formula & symmetry & system & functional & energy of substitution [eV] \\
\hline
tetragonal Sn$_2$Si$_3$C$_2$Ge$_3$ & #119 & Pb$_\text{Si}$ defect (next to 4 C), 1 in 15 & PBEsol & 0.43 \\